Formula & Symmetry & Theory & Remark & Result \\
\hline
trigonal Mg$_2$Pb$_4$Se$_5$Te & P$\bar{3}$m1 & GGA-PBEsol & doubtful: the gap is so narrow that the bands may be inverted & mean electron mass 0.21 m_e \\
orthorhombic MoAs$_2$ & Cmc2$_1$ & r²SCAN & - & longest distance from As to its first shell of neighbours 2.616 Å \\
O8 P2 Ti1 Zn1 & C2/m, monoclinic & GGA-PBEsol & doubtful & mean electron mass 2.67 m_e \\
rhombohedral Cu$_7$S$_5$SeTe & R3m & MS-PBEl & - & density of states within about 0.4 eV of the Fermi level 0.764 states/eV per atom \\
rhombohedral Te$_7$O$_6$F$_{30}$ & R$\bar{3}$ & GGA-PBEsol & - & calculated band gap 2.67 eV \\
AuAlS2 & P42/m & HLE16 & - & hole mass (harmonic mean over directions) 1.482 m_e \\
trigonal Rb$_2$Ge$_2$PAs & P3m1 & SOGGA11 & - & volume 29.4 Å³/atom \\
monoclinic NbBiSr$_2$O$_6$ & C2/m & SevenNet-0 (machine-learned potential) & - & energy of formation -2.47 eV/atom \\